Computed values

Calculations on the Ca2Zn2S3Se(11-20) surface (P3m1) (film 4.2 angstroms in thickness) with DFT-PBE yield an electron affinity χ of 2.92 eV.
Calculations on a neutral Te-site vacancy (site 6 of 6) in a sheet of BiSb3Te6 (20-site supercell) with PBE+D3 yield an electron affinity χ of 4.21 eV.